Simulation summary

According to transition-state theory on rev-vdW-DF2//r2SCAN+rVV10, the reaction O-[C3H9Si]* + MoO2Cl2 → O-MoOCl2(O[C3H9Si])* at a full inhibitor layer of (dimethylamino)trimethylsilane (bound by SiMe3(NMe2) + H* → SiC3H9* + C2H7N; 0.7 per nm²) on SiOCH model surface of methylated a-SiO2 (2.8 Si-CH3/nm², 1.4 OH/nm²) (1.45 nm² supercell, gas pressure 10 Pa) (remark: not checked against measurements; one patch of a glass that a learned potential made; the product can fall back, so it assumes a further step that takes 1 s; the slab may have a lower form; with estimated vibrations) has a log10 of the net rate per site in s⁻¹, ignoring competing reactions (250 °C) of -13.0, a log10 of the net rate per site in s⁻¹, ignoring competing reactions (400 °C) of -11.6 and a log10 of the net rate per site in s⁻¹, ignoring competing reactions (550 °C) of -12.2.